Computed values

Crystal; Symmetry; Case; Method; Remark; Result
ordered W₀.₂Mo₀.₈S₂; Cm; -; HSE06+D3(BJ); doubtful; effective mass of electrons 0.56 m0
SrCa₂TeO₆; R3̄; N_O center, 1 in every 18 substituted; DD-r2SCANH; -; "calculated widest DOS gap near the Fermi level EF 4.343 eV; calculated electronic gap between occupied and empty levels 4.343 eV; total magnetization of the cell 1 μB; largest on-site spin moment 0.733 μB"
B19 TiPd; Pmma; Cu_Pd center, 1 in every 16 substituted; BEEF-vdW; -; DOS within ~0.4 eV of EF 1.299 states/eV per atom
CoAgAl2; P-3m1; (10-10) surface, 9.8 Å film; PBEsol+SOC; -; "DOS within ~0.2 eV of EF 0.548 states/eV per atom; largest on-site spin moment 0.775 μB; largest single-atom μ_orb (magnitude) 0.060 μB"